* (10-10)-oriented MgBa3Sb2O9 surface in P63/mmc, hexagonal, a half layer of Ba2Mg2 termination above O, from the bulk band edges: r²SCAN ionization energy 4.62 eV